DFT results

According to transition-state theory on r2SCAN+rVV10 with RPBE's prefactor, a single gold adatom at a close-packed step of Ni(100) (remark: this method missed its lab check on barriers; the prefactor is assumed, and may be tenfold off) has a per-path rate constant for interlayer exchange down the step at 25 °C of 2.7e-06 s⁻¹, a per-path rate constant for interlayer exchange down the step at 100 °C of 0.010 s⁻¹, a per-path rate constant for interlayer exchange down the step at 250 °C of 120 s⁻¹ and a per-path rate constant for interlayer exchange down the step at 400 °C of 22000 s⁻¹.
According to rev-vdW-DF2, the reaction TiBr4* + Al* → TiBr3* + AlBr* on Al-terminated Al3Ti(110) precovered with 17.1 Al per nm² (1.4 nm² cell) (remark: this method missed its lab check on clean surfaces' barriers; the surface itself rearranges; the layer rearranges into a higher form than its reference, and a lower one may exist; the path may rise further; only an estimate, as no saddle converged) has a barrier height from the separately adsorbed reactants of 0.21 eV.
At the r2SCAN on HSE06 geometries level, the H-Si pair (H$_\text{i}$–Si$_\text{B}$) in cubic boron nitride (charge +1, spin 1/2, about C3v symmetry, nucleus: N with 4 B at 1.53 to 1.57 Å, 3.13 Å from the atom with the most spin, mean of 3 alike) (remark: this charge is never the stable one; in a test radical the isotropic part was over 25% off the all-electron value) shows a ¹⁴N isotropic hyperfine coupling constant of 6.30 MHz and a ¹⁴N anisotropic hyperfine constant b (A∥ = a + 2b) of 0.63 MHz.
According to DD-RSH-CAM, an Ir-on-Sr substitution (Ir$_\text{Sr}$) in cubic strontium titanate (remark: spin-orbit coupling matters here, and is left out; less sure for a partly filled d or f shell) has a (2+/+) CTL above the VBM of 1.90 eV and a (2+/+) CTL below the CBM of 2.37 eV.
At the transition-state theory with Eckart tunneling on ωB97M-V//ωB97X-D3(BJ) level, the gas-phase abstraction Ga(CH3)3 + NH2 → Ga(CH2)(CH3)2 + NH3 shows a log10 rate constant (cm3 molecule-1 s-1, 100 °C, high-P limit) of -15.8, a log10 rate constant (cm3 molecule-1 s-1, 200 °C, high-P limit) of -15.3, a log10 rate constant (cm3 molecule-1 s-1, 300 °C, high-P limit) of -14.9 and a log10 rate constant (cm3 molecule-1 s-1, 400 °C, high-P limit) of -14.6.
According to rev-vdW-DF2, HCO adsorbed on Ru(0001) with a precoverage of 5.9 CO nm⁻² (1.02 nm² cell) (remark: an adsorbed state may be short-lived) has a total net Bader charge summed over the adsorbate atoms of -0.49 e, an adsorption-induced work function change of -0.01 eV and a highest harmonic vibrational frequency of the adsorbate of 2902 cm-1.
According to RPBE, diffusion of the interstitial O along the (211) twin boundary in C11b MoSi2 (remark: not checked against measurements) has a ΔE$_{m}$ ([1$\bar{2}$0]) of 1.01 eV, a ΔE$_{m}$ ([21$\bar{5}$]) of 1.01 eV, a lowest-direction migration energy relative to bulk of 0.20 eV and a migration barrier in the easiest direction minus the bulk's, plus the segregation energy of -1.71 eV.
At the HSE06 level, Ca on Ga's site next to Ge on Ga's site in wurtzite GaN [P63mc] (charge +1, spin 1/2, about C1 symmetry, nucleus: Ga with 4 N at 1.92 to 1.98 Å, 1.98 Å from the atom with the most spin) (remark: the isotropic part lacks core polarization) shows a gallium-69 hyperfine parameter along the principal axis of weakest coupling of -78.2 MHz, a gallium-69 hyperfine parameter along the principal axis of second-strongest coupling of -81.8 MHz and a largest-magnitude principal value of the ⁶⁹Ga hyperfine tensor of -86.2 MHz.
At the PBEsol (partly with r2SCAN force constants) + T-matrix and Boltzmann transport level, a N-on-O substitution (N$_\text{O}$) in zinc oxide (neutral, 1 unpaired electron, averaged over directions) (remark: the same calculation in r2SCAN missed its lab check; leaves out scattering by the defect's spin or reorientation; the change in the bonds probably reaches beyond the atoms calculated; sensitive to a small gap between the defect's levels) shows a defect density threshold for 10% suppression of κ$_{ph}$ at T = 300 K of 9.4e+19 cm⁻³.
According to LDA, an α-In2Se3-type monolayer of AlInS3 (S-Al-S-In-S from the bottom) (the polar form is the one with its fourfold metal below, in a form with sixfold metals and the middle anion off-centre, on the polar form's lattice) (remark: not checked against measurements) has a ΔE relative to the polar phase of 65.92 meV per 5-atom cell.
At the r2SCAN level, aluminum arsenide [F$\bar{4}$3m] (in uniaxial strain normal to (110), lateral lattice held) shows a lowest vibrational frequency of a small supercell strained 21% in tension (rigid translations removed, imaginary shown as negative) of 2.63 THz.
According to r2SCAN+rVV10//rev-vdW-DF2, the surface reaction AlI$_{3}$* → AlI$_{2}$* + I* over θ-CuAl$_{2}$(101) (Al/Cu termination) (remark: this method puts whole depositions too far uphill) has a ΔE$_{r}$ (each adsorbed species calculated separately) of -0.15 eV.
According to HSE06 on r2SCAN geometries, a Zn atom (bonded to 4 O and 1 H; to 4 O without the defect; 2.11 Å from the defect) at interstitial H (charge -1; as H on metal; nearest metals Zn at 1.7 Å, Ga at 1.9 Å, Zn at 2.1 Å, Ga at 2.4 Å and Zn at 2.9 Å) in amorphous In-Ga-Zn oxide (In:Ga:Zn = 1:3:6) (remark: such values missed their lab check; a learned potential made the glass; usually not the lowest form at this charge) has a ⁶⁷Zn quadrupolar coupling constant C_Q of -16.1 MHz.
According to HSE06, the vacancy-B pair (v$_\text{Si}$–B$_\text{Si}$) in zinc-blende silicon carbide (3C polytype, charge -1, spin 1, about Cs symmetry, nucleus: Si with 4 C at 1.85 to 1.90 Å, 3.72 Å from the atom with the most spin, mean of 4 alike) (remark: the ground state is unsure; may be spin-contaminated; the isotropic part lacks core polarization) has a ²⁹Si A-tensor principal component of least magnitude of 14.4 MHz, a ²⁹Si A-tensor principal component of second-largest magnitude of 14.8 MHz and a largest-magnitude principal value of the ²⁹Si hyperfine tensor of 15.6 MHz.
At the PBEsol on HSE06 geometries level, the W-C pair (W$_\text{Hf}$–C$_\text{O}$) in monoclinic hafnium oxide (charge -1, spin 1/2, on the O site with 4 Hf at a mean 2.20 Å, about C1 symmetry, nucleus: O with 1 W at 2.00 Å and 2 Hf at 2.05 to 2.12 Å, 2.0 Å from the atom with the most spin) shows a Fermi contact hyperfine coupling a$_{iso}$ of ¹⁷O of 4.65 MHz, an anisotropic part b of the ¹⁷O hyperfine interaction (A∥ = a$_{iso}$ + 2b) of -5.02 MHz, a ¹⁷O nuclear quadrupole coupling e²Qq/h of -2.16 MHz and a spin density integrated over the atom's Voronoi cell of 0.061 electrons.
According to HSE06-D3//r2SCAN+rVV10, MoO2Cl2 adsorbed on zinc-blende ZnS(110), with one H2S for each top Zn, a third of them split into SH and H (coverage 0.82 per nm², intact) (remark: not checked against measurements) has an adsorption energy (negative if bound) of -1.00 eV.